Formula  Symmetry  Functional  Heat of formation [eV/atom]
Si2BP  I-42d  r²SCAN  -0.20
V3Si2O8  Pc  r2SCAN+U  -2.73